cubic CaO(100) with a cubic TaN(100) overlayer, fit 2 by r2SCAN+rVV10 => shortest distance across 2.40 Å, interface dipole 1.41 eV
trigonal MgI$_{2}$(0001)/ilmenite-type CaSnO$_{3}$(0001) heterostructure by r2SCAN+rVV10 with HSE06 band edges => valence offset (film less substrate) -1.04 eV, conduction offset (film less substrate) -1.71 eV
ZrBeSi [P63/mmc] by r²SCAN => volume 14.5 Å³ per atom
In$_{0.375}$Al$_{0.625}$P$_{0.9375}$Sb$_{0.0625}$/ZnSTe (Te content 56.25%) heterojunction grown on GaAs(110) by HSE06 + spin-orbit coupling (remark: this method failed a lab check: barrier for electrons) => electron barrier from the first layer into the second 0.296 eV
Fm-3m SrF2(111) on Fm-3m Na2Te(110), fit 2 by r2SCAN+rVV10 with HSE06 band edges => valence offset (film less substrate) -5.01 eV, conduction offset (film less substrate) 1.34 eV
body-centered cubic W(100) with a hexagonal Co(0001) overlayer, fit 4 by r2SCAN+rVV10 => work of separation 4.94 J/m², shortest distance across 2.49 Å, contact potential 0.492 eV
cubic CeO$_{2}$(110)/tetragonal CuInS$_{2}$(110) heterostructure by r2SCAN+rVV10 with HSE06 band edges => valence offset (film less substrate) -2.05 eV, conduction offset (film less substrate) 0.241 eV
rhombohedral In$_{6}$WO$_{12}$(11-20) with a monoclinic Ni$_{3}$Sn$_{4}$(001) overlayer by r2SCAN+rVV10 (remark: this method failed a lab check: work of separation) => work of separation 1.25 J/m²
trigonal Li$_{2}$ZrF$_{6}$(10-10)/rhombohedral Ga$_{2}$O$_{3}$(10-11) heterostructure by r2SCAN+rVV10 with HSE06 band edges => valence offset (film less substrate) -2.37 eV, conduction offset (film less substrate) 1.98 eV
Fe(110)/Ga$_{2}$O$_{3}$(010) (β-gallia type) by r2SCAN+rVV10 with HSE06 band edges => electron barrier 0.895 eV
1L-HfSe$_{2}$/1L-WTe$_{2}$ by r2SCAN+rVV10 with HSE06 band edges (remark: unreliable, as it has next to no gap) => electron barrier from the lower sheet into the upper -1.07 eV
α-Li$_{2}$O(111)/trigonal SrMg$_{2}$N$_{2}$(0001) heterostructure by r2SCAN+rVV10 with HSE06 band edges => valence offset (film less substrate) -1.90 eV, conduction offset (film less substrate) 1.82 eV